Computed values

gaseous NbF5(AsH3)⁻, doublet, anion of: (arsine)pentafluoroniobium | ωB97X-D3(BJ) | maximum bond angle θ(F-Nb-F): 178 °